At the HSE06 level, LuTiO$_3$I [C2/m] shows a calculated least direct gap of 2.91 eV, a calculated band gap with spin-orbit coupling of 2.69 eV and a calculated least direct gap with spin-orbit coupling of 2.79 eV.
At the r²SCAN+rVV10 level, RbPbPSe$_4$ [P2$_1$/m] shows a calculated least direct gap of 1.88 eV and a calculated band gap with spin-orbit coupling of 1.74 eV. When RbPbPSe4 (phase not stated) is measured, the band gap is 2.07 eV.
According to r²SCAN+U, CoGa$_2$GeO$_6$ [C2/c] has a calculated least direct gap of 1.83 eV.
According to r²SCAN, AcTc$_2$O$_8$I [P$\bar{3}$m1] has a calculated least direct gap of 1.77 eV and a calculated band gap with spin-orbit coupling of 1.42 eV.
At the HSE06 level, PrBiCu$_2$O$_2$S$_2$ [P4mm] (remark: 4f levels left out) shows a calculated least direct gap of 1.56 eV.
At the HSE06 level, Sr$_3$SeS$_2$ [Immm] shows a calculated least direct gap of 3.70 eV and a calculated band gap with spin-orbit coupling of 3.19 eV.
At the HSE06 level, BaPd(SO$_4$)$_2$ [C2/m] shows a calculated least direct gap of 3.33 eV and a calculated band gap with spin-orbit coupling of 3.31 eV.
At the r²SCAN level, NaNb10O18 [P21/c] shows a calculated least direct gap of 0.42 eV.
At the HSE06 level, Ca$_4$NpN$_4$ [C2/m] shows a calculated least direct gap of 1.15 eV.
At the r²SCAN+rVV10 level, K$_6$PuBr$_8$ [R$\bar{3}$] shows a calculated least direct gap of 0.25 eV and a calculated band gap with spin-orbit coupling of 0.00 eV.
According to r²SCAN+rVV10, Cs$_2$Ac$_2$HfSe$_6$ [C2/m] has a calculated least direct gap of 2.40 eV and a calculated band gap with spin-orbit coupling of 2.21 eV.
According to HSE06, rhodium tetrafluoride [Cmmm] has a calculated least direct gap of 2.07 eV.
According to HSE06, Al$_2$CrF$_9$ [P$\bar{3}$m1] has a calculated least direct gap of 5.77 eV.
At the HSE06 level, IrO6Sr2Zr [P21/c, no. 14] shows a calculated least direct gap of 1.24 eV.
According to HSE06, TiVO$_4$ [Pmn2$_1$] has a calculated least direct gap of 2.82 eV.
At the HSE06 level, Sr2NiNpS5 [Cmc21] shows a calculated least direct gap of 1.92 eV.